Computed values

GGA-PBEsol predicts that intermetallic CuAl7 in No. 12 has a cell volume per atom of 15.4 Å³/atom.
PET-OMat-S (machine-learned potential) predicts that CsAcSeTe in R3m has a cell volume per atom of 43.0 Å³/atom.
rigid-ion Morse (force field) predicts that LiNbO3-type zinc metatitanate in No. 161 (+1.6% uniaxial strain along [1-100]) has a cell volume per atom of 10.2 Å³/atom.
HSEsol predicts that intermetallic Rh5Cd in No. 123 (+2.4% uniaxial strain along [110]) has a cell volume per atom of 14.1 Å³/atom.